HSE06 run on AgBiCl6CuK (R3) (remark: doubtful: it includes the strain energy of another functional's geometry) finished: formation energy referenced to the R-3 phases of KCu2BiCl6 and KAg2BiCl6 = -1.536 meV per atom